Calculated properties

| compound | space group | case | method | remark | result |
|---|---|---|---|---|---|
| monoclinic HfO2 | P21/c | As on O's site, on the O site with 3 Hf neighbours at a mean 2.08 Å, net spin 1 μB at charge 0 and 0 μB at charge -1 | DFT-r2SCAN | one charge is never the lowest (negative U); such energies were too low in their lab check | vertical emission energy if radiative (electron capture at charge 0) 0.95 eV; vertical photoionization energy (electron release from charge -1) 2.71 eV |
| diamond cubic Si | Fd-3m | Bi_Si–Zn_Si center, total magnetic moment 1 μB for q = 0 and 0 μB for q = -1 | DD-r²SCAN | such values missed their lab check | vertical emission energy if radiative (electron capture at charge 0) 0.75 eV; vertical photoionization energy (electron release from charge -1) 0.92 eV; vertical emission energy if radiative (hole capture at charge -1) 0.23 eV; vertical photoionization energy (hole release from charge 0) 0.40 eV |
| wurtzite GaN | P63mc | interstitial Mo, net spin 2 μB at charge +4 and 3 μB at charge +3, in a metastable form at charge +4 | DD-r²SCAN | such values missed their lab check | vertical emission energy if radiative (electron capture at charge +4) 2.31 eV; vertical photoionization energy (hole release from charge +4) 1.38 eV |
| m-ZrO2 | - | Li_Zr defect, total magnetic moment 1 μB for q = 0 and 0 μB for q = -1 | DD-r²SCAN | the host also self-traps holes; such values missed their lab check | vertical emission energy if radiative (hole capture at charge -1) 0.44 eV; vertical photoionization energy (hole release from charge 0) 3.56 eV |
| InGaZnO4 | P2/m | Li on Zn's site next to a vacancy of In, with its cations ordered, on the In site with 6 O neighbours at a mean 2.19 Å, net spin 2 μB at charge 0 and 1 μB at charge -1 | DD-r²SCAN | the same atoms are lower as another defect; such values missed their lab check | vertical emission energy if radiative (electron capture at charge 0) 1.08 eV; vertical photoionization energy (electron release from charge -1) 3.54 eV; vertical emission energy if radiative (hole capture at charge -1) 0.54 eV; vertical photoionization energy (hole release from charge 0) 3.01 eV |
| 4H-SiC | P6_3mc | N_i defect, total magnetic moment 1 μB for q = +2 and 0 μB for q = +1 | DFT-r2SCAN | one charge would lose its carrier to a band; such energies were too low in their lab check | vertical emission energy if radiative (electron capture at charge +2) 2.30 eV; vertical photoionization energy (hole release from charge +2) 0.30 eV |
| β-Si3N4 | - | Ge_Si–V_N center, at the N site with 3 Si neighbors (average distance 1.73 Å), spin moment 1 μB in the 0 charge state and 0 μB in the -1 charge state, with the -1 charge state in a metastable structure | DD-r²SCAN | such values missed their lab check | vertical emission energy if radiative (electron capture at charge 0) 2.12 eV; vertical photoionization energy (electron release from charge -1) 4.47 eV; vertical emission energy if radiative (hole capture at charge -1) 2.48 eV; vertical photoionization energy (hole release from charge 0) 4.83 eV |
| sapphire (Al2O3) | - | Y_Al defect, total magnetic moment 1 μB for q = +1 and 0 μB for q = 0 | HISS | such values missed their lab check | vertical emission energy if radiative (electron capture at charge +1) 6.66 eV; vertical photoionization energy (hole release from charge +1) 2.78 eV |